Computed values

low-density amorphous InGaZnO4 (5.53 g/cm³), O atom (bonded to 1 In, 1 Ga and 2 Zn; to 1 In and 2 Ga without the defect; 2.90 Å from the defect) at interstitial H (charge -1; as a hydroxyl; nearest metals Zn at 2.4 Å, Ga at 2.5 Å, In at 2.5 Å, In at 2.8 Å and Ga at 3.2 Å)
functional: DFT-r2SCAN
remark: such values missed their lab check; a learned potential made the glass; metals trap two of the electrons, and in HSE06 such forms are almost never as stable as charge +1; includes a lasting rearrangement of the glass; the sign means little, as η is near 1
C_Q(¹⁷O): -2.13 MHz
asymmetry η_Q of the quadrupole coupling tensor: 0.90